Calculated properties

(2×1)-reconstructed Si(100) surface with each dimer atom capped by a single F, etch step (*Si)2(*SiF)SiF + HF(g) → (*Si)(*SiF)SiF2 + *SiH (HF breaking the Si-Si back bond; biaxially strained by -2%), computational cell spanning 1.14 nm² in the surface plane
functional: r²SCAN+rVV10
remark: not checked against measurements
energy change on adsorption of the intact reactant (negative if bound): -0.42 eV
product energy minus the sum of the isolated reactant energies: -0.76 eV

β-Si3N4(0001) with 6.0 OH/nm² and 6.0 NH/nm², reaction O-H* + Ru(acac)3 → O-Ru(acac)2* + Hacac (Ru(acac)3 = tris(acetylacetonato)ruthenium), cell footprint 1.50 nm²
functional: HSE06-D3(BJ)//r²SCAN+rVV10
remark: r2SCAN+rVV10 missed its lab check on barriers; a lower, reacted state exists; the saddle covers only part of the step; the slab has a lower form
E_a from the adsorbed state: 1.12 eV

the reaction CH2* → CH* + H* on Si-terminated NbSi2(10-12)
functional: harmonic transition-state theory on rev-vdW-DF2
remark: this method missed its lab check on barriers
log₁₀ of the forward rate constant k_f (s⁻¹) at 200 °C: 8.4
log₁₀ of the forward rate constant k_f (s⁻¹) at 300 °C: 9.2
log₁₀ of the forward rate constant k_f (s⁻¹) at 400 °C: 9.8
log10 of the site-normalized backward rate constant in s⁻¹ at unit coverages, 300 °C: 7.1

amorphous 1:2:1 indium-gallium-zinc oxide, O atom (bonded to 2 Ga and 1 Zn; 3.70 Å from the defect) at interstitial H (charge -1; as H on metal; nearest metals In at 1.8 Å, In at 2.6 Å, In at 3.2 Å, In at 3.4 Å and Ga at 3.4 Å)
functional: LAK on r²SCAN geometries
remark: such values missed their lab check; a learned potential made the glass; usually not the lowest form at this charge; the sign means little, as η is near 1
¹⁷O quadrupolar coupling constant C_Q: -4.93 MHz

non-crystalline SiO2 with 4.1 surface OH groups per square nanometer, reaction [C5H9O2]* + Ru(tmm)(CO)3 → [C5H9O2]Ru(tmm)(CO)2* + CO (Ru(tmm)(CO)3 = tricarbonyl(trimethylenemethane)ruthenium) at a full inhibitor layer of pivalic acid (bound by tBuCOOH + OH* → C5H9O2* + H2O; 2.8 per nm²), at a gas pressure of 10 Pa, in a 1.45 nm² simulation cell
functional: transition-state theory on rev-vdW-DF2//r²SCAN+rVV10
remark: not checked against measurements; an unconfirmed saddle; one patch of a glass that a learned potential made; the slab has a lower form; with estimated vibrations
Arrhenius parameter E_a for the rate constant from the adsorbed state at 250 °C: 2.07 eV
base-10 logarithm of the unimolecular rate constant from the adsorbed state in s⁻¹ at 250 °C: -8.0
log10 of the backward rate constant (s⁻¹) at 250 °C: 9.2
log10 of the reaction probability at 250 °C: -21.3

(0001) face of ruthenium with atomic oxygen adsorbed in one of every four hcp hollows (2×2 periodicity), MoF6 adsorbed, cell footprint 1.01 nm²
functional: r²SCAN+rVV10
shortest Mo–Ru distance between the molecule and the surface (Mo in the molecule, Ru in the surface): 2.75 Å
shortest Mo–O distance between the molecule and the surface (Mo in the molecule, O in the surface): 2.13 Å
shortest F–Ru distance between the molecule and the surface (F in the molecule, Ru in the surface): 2.10 Å
largest Mo-F bond stretch on adsorption: 18 %
q_Bader of the adsorbed molecule: -0.90 e

low-density a-InGaZnO4 (ρ = 5.53 g/cm³), In atom (bonded to 5 O; to 4 O without the defect; 3.88 Å from the defect) at interstitial H (charge -1; as a hydroxyl; nearest metals Zn at 2.3 Å, In at 2.6 Å, Zn at 2.9 Å, In at 2.9 Å and Ga at 2.9 Å)
functional: r2SCAN meta-GGA
remark: such values missed their lab check, which had only other elements; a learned potential made the glass; metals trap two of the electrons, and in HSE06 such forms are almost never as stable as charge +1
nuclear quadrupole interaction constant C_Q(¹¹⁵In): -138 MHz
quadrupolar asymmetry parameter η_Q: 0.45

gas-phase reaction Al(iBu)3 → AlH(iBu)2 + Me2C=CH2
functional: transition-state theory on PBE0-D3(BJ)
remark: not checked against measurements; the saddle lies below the separated products
log10 k_uni (s⁻¹) in the high-pressure limit at 200 °C: 2.2
log10 k_uni (s⁻¹) in the high-pressure limit at 300 °C: 4.2
log10 k_uni (s⁻¹) in the high-pressure limit at 400 °C: 5.7

the first intermediate in the aqueous cleavage of the Hf-O bond of Hf(OH)3-OSi(OH)3 (a cluster model of a silicate of Hf) by HF with H3O⁺, 3 further explicit waters, etchant at 1 mol/L, its parts already together, a path on which the metal first binds the new group; at this point: with the bond whole and a new group other than water on the metal
functional: ωB97M-V/SMD//B3LYP-D4
Hf–O(leaving group) Wiberg bond index: 0.79
charge of the central Hf in Knizia's intrinsic atomic orbital scheme: 1.79 e
intrinsic atomic orbital (IAO) charge of the departing oxygen: -0.94 e
bond order (Wiberg) of the new Hf–F linkage: 0.70

gas-phase reaction MoO2Br2 + HOSiH2OSiH2OH → MoO(OSiH2OSiH2OH)(OH)Br2, second reactant: a molecular model of a pair of neighbouring silanols; surface modeled: silica
functional: transition-state theory with Eckart tunneling on ωB97M-V//ωB97X-D3(BJ)
remark: not checked against measurements; a proton relay through the neighboring OH wasn't searched, and can be far lower; another of the model's groups binds in the highest saddle, which may lie too low
log10 of the bimolecular rate constant in cm³/(molecule·s) at 100 °C (high-pressure limit): -22.2
log10 of the bimolecular rate constant in cm³/(molecule·s) at 200 °C (high-pressure limit): -21.1
log10 of the bimolecular rate constant in cm³/(molecule·s) at 300 °C (high-pressure limit): -20.4
log10 of the bimolecular rate constant in cm³/(molecule·s) at 400 °C (high-pressure limit): -19.8

the gas-phase dissociation TaF3Cl2⁻ → TaF3Cl + Cl⁻
functional: ωB97M-V//ωB97X-D3(BJ)
remark: not checked against measurements
dissociation energy (T = 0 K): 2.58 eV

amorphous 1:3:2 indium-gallium-zinc oxide, O atom (neighbours Ga at 1.86 Å (which has 4 O), Zn at 1.94 Å (4 O), In at 2.14 Å (5 O)), pristine, quenched model 5
functional: r²SCAN ΔSCF
remark: not checked against measurements; a learned potential made the glass
O 1s core-level shift (CLS) from the mean O binding energy in the pristine film: -0.29 eV

4H-silicon carbide, Si_i, total spin moment of 1 μB in the +1 charge state and 0 μB in the 0 charge state
functional: HSE06 hybrid DFT
remark: a lower state was found; one charge is never the lowest (negative U); such barriers missed their lab check, and real ones can be far lower
classical barrier to electron trapping by the defect in charge state +1, from configuration-coordinate curves: 0.68 eV
ΔE_b for e⁻ capture (Marcus), initial charge state +1: 0.50 eV
Marcus-theory energy barrier to hole capture, initial charge 0: 1.24 eV

gaseous Hf(NMe2)3(OPh)
functional: PBE0-D3(BJ)
interatomic distance between the central hafnium atom and the nitrogen atom of the ligand: 2.021 Å
interatomic distance between the central hafnium atom and the oxygen atom of the ligand: 1.966 Å
intrinsic atomic orbital partial charge on the central hafnium: 1.42 e
QTAIM charge on the central Hf: 2.49 e

SiClN(C(CH3)(NCH(CH3)2))(CH(CH3)2)* → SiN(C(CH3)(NCH(CH3)2))(CH(CH3)2)* + Cl* on the Ni-terminated δ-Ni2Si(100) surface (axes b < a < c)
functional: r²SCAN+rVV10//rev-vdW-DF2
remark: not checked against measurements; the surface itself rearranges
ΔE_rxn (species adsorbed separately): -0.13 eV

Mo (molybdenum) (Im-3m), freestanding 0.67 nm (110) film, slab of 3 atomic layers, ordered N adlayer (7.1 atoms/nm²) on the top surface, 300 K, transport along [001]
functional: RPBE on rescaled r²SCAN geometries
remark: not checked against measurements
ballistic electrical conductance per unit transverse length: 7.97 G₀/nm
ballistic conductance per unit cross-sectional area: 0.917 ×10¹⁵ S/m²
specific ballistic conductance (G/A) divided by its bulk value: 0.736
σ/σ_bulk (same constant τ): 0.499
ballistic conductance normalised by that of the bare film for the same transport direction: 0.613

SiHBr* dissociation to SiH* + Br* over the hexagonal MoSi2(10-11) surface with Si termination
functional: rev-vdW-DF2
remark: this method missed its lab check
forward activation barrier from the adsorbed reactant: 0.33 eV

amorphous HfO2 with 6.7 OH per nm², reaction Mo(CO)6 → Mo(CO)5* + CO, 1.19 nm² cell, gas at 10 Pa
functional: transition-state theory on rev-vdW-DF2//r²SCAN+rVV10
remark: this method missed its lab check on sticking probabilities; one patch of a glass that a learned potential made
common logarithm of the net per-site reaction rate in s⁻¹ at 150 °C, competition from other reactions ignored: -7.7
common logarithm of the net per-site reaction rate in s⁻¹ at 250 °C, competition from other reactions ignored: -6.3
common logarithm of the net per-site reaction rate in s⁻¹ at 350 °C, competition from other reactions ignored: -5.3
common logarithm of the net per-site reaction rate in s⁻¹ at 450 °C, competition from other reactions ignored: -4.5

alpha-quartz GeO2 (P3121), interstitial W
functional: r²SCAN with HSE06 band edges
remark: a lower state may be missing; a further charge may be stable
highest thermodynamically stable charge state: 4 e
lowest stable defect charge state: 2 e

the gas-phase dissociation CF2ClCF2Cl → CF2ClCFCl + F, parent molecule: 1,2-dichlorotetrafluoroethane
functional: r²SCAN-D4//ωB97X-D3(BJ)
remark: not checked against measurements
BDE at 0 K: 4.76 eV

third intermediate in the aqueous cleavage of the Si-N bond of Si(NH2)2(OH)-NHSiH3 (a cluster model of silicon nitride) by water (helped by F⁻), 3 further explicit waters, etchant at 1 mol/L, associative path; at this point: adduct
functional: B3LYP-D4/C-PCM
length of the Si–N bond to the leaving group: 1.994 Å

gas-phase reaction W(NEtMe)6 + H2O → W(NEtMe)5(OH) + HNEtMe
functional: transition-state theory on ωB97M(2)//PBE0-D3(BJ)
remark: not checked against measurements; the barrier from the reactants' complex may be much higher
log10(k′/s⁻¹), with k′ the pseudo-first-order rate constant at 100 Pa co-reactant and 200 °C: -20.1
log10(k′/s⁻¹), with k′ the pseudo-first-order rate constant at 100 Pa co-reactant and 300 °C: -16.4
log10(k′/s⁻¹), with k′ the pseudo-first-order rate constant at 100 Pa co-reactant and 400 °C: -13.7

rock salt ZnO, under no external stress
functional: HSE06 on r²SCAN+rVV10 geometries
remark: the same calculation in r2SCAN+rVV10 missed its lab check
energy above the wurtzite phase: 263.4 meV per formula unit

pristine W(110), reaction Ru(EtCp)(dmpd) → Ru(dmpd)* + EtCp* (Ru(EtCp)(dmpd) = (2,4-dimethylpentadienyl)(ethylcyclopentadienyl)ruthenium), at a gas pressure of 10 Pa, in a 1.13 nm² simulation cell
functional: transition-state theory on optB88-vdW//r²SCAN+rVV10
remark: r2SCAN+rVV10 missed its lab check on sticking probabilities; a higher saddle may lie on the way; crowded by its periodic images; the saddle may be that of another motion
log10 of the backward rate constant (s⁻¹) at 250 °C: -1.0
log10 of the reaction probability at 250 °C: 0.0

clean GaN(10-10), surface Ga atom (bonded to 3 N, and to Cl of the adsorbate; 0.1 Å above the adsorbate-free surface's top heavy atom) beside reacted BCl3 (split into BCl2 (on N) and Cl (on Ga)), adsorbed at a surface density of 1.01 × 10¹⁴ per cm²
functional: PBEsol ΔSCF on r²SCAN+rVV10 geometries
remark: its lab check passed, but had no case like this; its calibration, in a metal, may not carry over; other products may be lower
Ga 2p3/2 core-electron binding energy (CEBE) from the adsorbate-free substrate's vacuum level on a scale anchored to one measured line: 1121.47 eV

interstitial H in amorphous In-Zn oxide (In:Zn = 1:1), mean over sites, Fermi level at the conduction band minimum, against ½H2
functional: r2SCAN meta-GGA
remark: a learned potential made the glass; not checked against measurements
defect formation energy E^f[X^q] for q = +1: -1.20 eV

amorphous SiO2 capped with amorphous Al2O3, O atom (bonded to 1 Si at 1.72 Å and 2 Al at 1.83 to 1.85 Å; 4.2 Å from the defect's centre; 1.3 Å into the amorphous Al2O3 from the interface) at an O vacancy with added F (charge -1; 1.1 Å into the amorphous Al2O3 from the interface) in a stack
functional: HSE06 ΔSCF
remark: atoms' shifts narrowly missed their lab check; one small model of the interface; atoms move off their sites
O 1s BE shift vs. the same atom without the defect: -1.00 eV

amorphous 4:2:3 indium-gallium-zinc oxide, O atom (bonded to 3 In and 1 Ga; to 2 In and 1 Ga without the defect; 2.43 Å from the defect) at interstitial H (charge -1; as H on metal; nearest metals In at 1.9 Å, Ga at 2.0 Å, Ga at 2.1 Å, Ga at 2.8 Å and Zn at 3.4 Å)
functional: r2SCAN meta-GGA
remark: such values missed their lab check; a learned potential made the glass; usually not the lowest form at this charge
¹⁷O quadrupolar coupling constant C_Q: -4.61 MHz
quadrupolar asymmetry parameter η_Q: 0.57

aqueous cleavage of the Si-O bond of SiF2-O in the ring SiF2O(SiH2O)3 (a cluster model of SiO2) by water, in neat water with 3 additional explicit waters, associative route
functional: ωB97M-V/C-PCM//B3LYP-D4
remark: this method missed its lab check; the change with temperature is unreliable
decadic logarithm of the Eyring–Polanyi rate per bond in s⁻¹ at 80 °C in neat water: 3.2
decadic logarithm of the Eyring–Polanyi rate per bond in s⁻¹ at 160 °C in neat water: 3.3

amorphous In-Ga oxide (In:Ga = 3:1), O atom (bonded to 1 In and 2 Ga; 3.27 Å from the defect) at an O vacancy (charge +2; the missing O was bonded to 2 In and 1 Ga; nearest metals In at 2.1 Å, Ga at 2.4 Å, In at 2.8 Å, In at 3.1 Å and In at 3.5 Å)
functional: r2SCAN meta-GGA
remark: not checked against measurements; a learned potential made the glass; includes a lasting rearrangement of the glass; without the cell's charged background, about 0.2 eV higher per unit of positive charge; with the core hole its sign may differ
O 1s BE shift (initial state only) vs. mean O BE of the defect-free film: 0.16 eV
O 1s binding energy shift in the initial-state approximation, relative to the same atom without the defect: -0.17 eV

free-standing (100) slab of tetragonal (P42/nmc) ZrO2 with 8 cation layers, indexed with a = 3.6 Å, b = 3.6 Å, c = 5.2 Å, coverage of 2 H2O per 37 Å² on each surface
functional: r²SCAN+rVV10
remark: not checked against measurements
average net cation charge from Bader analysis in cation layer 1 from the surface, mean of both surfaces: 2.66 e
average net cation charge from Bader analysis in cation layer 2 from the surface, mean of both surfaces: 2.69 e
average net cation charge from Bader analysis in cation layer 3 from the surface, mean of both surfaces: 2.68 e
average net cation charge from Bader analysis in cation layer 4 from the surface, mean of both surfaces: 2.69 e

SiO adsorbed on the Si-terminated TaSi2(10-12) surface
functional: rev-vdW-DF2
remark: this method missed its lab check
energy of adsorption (negative = exothermic): -2.68 eV
E_form (ref. H2O(g), SiH4(g), H2(g)): -1.38 eV